{"formula": "Sc3Rh", "sg": "Pnma, #62", "case": "(0 1 0) facet, 12.6 Å film", "xc": "HSE06 hybrid DFT", "work function [eV]": 2.97}
{"formula": "CaPt2", "sg": "P63/mmc, #194", "case": "(10-10) facet, 13.9 Å film", "xc": "r2SCAN meta-GGA", "work function [eV]": 3.29}
{"formula": "BaCaSn", "case": "slab model of the (001) surface, about 10 Å thick, with Pd for the outermost Ba", "xc": "rVV10", "work function [eV]": 3.57}
{"formula": "ScNi2Sb", "sg": "P63/mmc", "case": "(10-10) surface, 10.9 Å film", "xc": "DFT (PBEsol)", "work function [eV]": 3.60}